free-standing (111) slab of polar orthorhombic (Pca21) Hf<sub>0.5</sub>Zr<sub>0.5</sub>O<sub>2</sub> with 6 cation layers, polar axis c, Hf and Zr in alternate planes, with 1 × (OH⁻ added on the positive face and H⁺ added on the negative face), doped with 2 La for Hf and 1 O vacancy per 45 Å² cell, dopants in the outermost cation layer at the polarization's positive face | r2SCAN+rVV10 (remark: not checked against measurements) | mean effective coordination number (ECoN) of La: 6.05 | mean distance from La to its bonded neighbours: 2.405 Å | mean La Bader charge: 2.15 e | nearest-neighbor La–La distance: 3.61 Å | separation of the closest La–V_O pair: 1.58 Å | mean change in the vectors of bonds distant from the dopant sites: 0.00 Å